Calculated properties

We ran HSE06//r²SCAN+rVV10 on the removal of one surface atom as Ge(g) on O-adsorbed Ge(100) (θ = 0.8 O/nm², clean starting surface: p(2×2), buckled dimers) (periodic surface cell, 1.28 nm² in area) (remark: not checked against measurements; a rebuilt layer, which a real surface needn't reach; an upper bound) and found that its removal energy (at the easiest site found, with any ligands taken from the surface) is 4.01 eV.
When the removal of one surface atom as AlCl3(g) on (0001)-oriented α-Al2O3 with 10.2 HCl/nm² adsorbed on a previously adsorbate-free surface (periodic surface cell, 1.37 nm² in area) is calculated with HSE06//r²SCAN+rVV10 (remark: not checked against measurements; a rebuilt layer, which a real surface needn't reach; an upper bound), the removal energy (at the easiest site found, with any ligands taken from the surface) is 0.64 eV.